{"compound": "ordered Si0.5Ge0.5O2", "space_group": "P63", "method": "HSE06", "remark": "doubtful: it includes the strain energy of another functional's geometry", "energy of mixing from SiO2 and GeO2 in the P6322 structure [meV/atom]": 8.213}